r2SCAN+SOC run on Ba2CaBi2 (Cmc21), holes (remark: The undoped crystal's own electrons and holes change the coefficient by 10 μV/K or more up to 10¹⁸ per cm³ at 900 K, and the second set's often at heavier doping and lower temperature too. Those values hang on the gap, and on giving electrons and holes the same relaxation time. r2SCAN usually makes a gap too narrow. HSE06 gives these bands a gap of 0.95 eV) finished: 900 K Seebeck coefficient when doped to 1e+18 carriers per cubic centimeter = 210 μV K⁻¹, 900 K Seebeck coefficient when doped to 1e+19 carriers per cubic centimeter = 435 μV K⁻¹, 900 K Seebeck coefficient when doped to 1e+20 carriers per cubic centimeter = 250 μV K⁻¹, 900 K Seebeck coefficient when doped to 1e+21 carriers per cubic centimeter = 87 μV K⁻¹